- rhombohedral CdHg6Te7 (#160), neutral tellurium vacancy (V_Te) (site 2 of 7), 42 atoms/cell: LC-ωPBE calculated largest spacing between adjacent energy levels near the Fermi level 4.388 eV, calculated energy gap between occupied and unoccupied states 4.388 eV
- rhombohedral BaB2PbO6 (#148), fluorine replacing oxygen (F_O), 1 out of 24: DFT-HSE06 unit cell dimension a 5.118 Å, c 18.26 Å, mean shortest interatomic distance from the doping site 1.408 Å, volume change per atom 1.827 %
- Ba2Sn3S8 (C2/m), neutral S vacancy (site 1 of 3), 26-atom cell, from the pure elements: DFT-r2SCAN formation enthalpy 1.95 eV
- monoclinic RhTeBr (#12), 2D sheet, 3-layer stack: HISS+SOC calculated bandgap 1.99 eV
- Ba2Sr3Ca4 (C2/m): optPBE-vdW DOS within ~0.4 eV of EF 1.472 states/eV per atom
- monoclinic In3Al6BC2 (#12): SevenNet-l3i5 (machine-learned potential) Debye temperature from elastic constants 288.3 K
- Zr3Mn2Au (P4/mmm), (110) surface, 8.9 Å film: DFT-r2SCAN total magnetic moment per atom 0.83 μB/atom
- trigonal NbWMoS6 (#156), neutral sulfur self-interstitial (S_i), 36-atom host supercell, chemical potentials taken from the elemental phases: rVV10 (remark: doubtful: the cell, or its vacuum, may be too small for this result) formation enthalpy 2.30 eV
- (010)-oriented orthorhombic MnSbS2Cl surface (#62), thickness t = 3.8 Å: DFT-HSE06 (remark: not the ground state) electron affinity 3.65 eV
- tetragonal LaCoGa6 (#123), indium replacing gallium (In_Ga) (next to 2 Co and 3 Ga), 1 out of 24: DFT (LDA) DOS within ~0.4 eV of EF 0.425 states/eV per atom
- Al4Hf2ZrC6 (R3m), Si substituting for C (site 2 of 6), 1 in 24: vdW-DF3-opt1 (remark: doubtful: it includes the strain energy of another functional's geometry) substitutional energy 3.17 eV
- BaSr2CrF8 (P-1), neutral Sr vacancy, 36-atom cell: HLE16 total spin moment ms of the cell 10 μ_B, maximum spin magnetic moment on a single atom 3.912 μ_B
- monoclinic Ba3LaO4 (#12): DFT-r2SCAN enthalpy of formation -2.86 eV/atom
- Fe3Co5Pd2 (P3m1): DFT (LDA) (remark: doubtful: it includes the strain energy of another functional's geometry) enthalpy of formation 0.19 eV/atom
- tetragonal Mg4ScZn5 (#123): DFT-PBEsol bulk elastic modulus 60 GPa
- Au2Sb (P63/mmc), (0001) surface, 4.3 Å film: DFT-PBEsol E_vac − EF 4.79 eV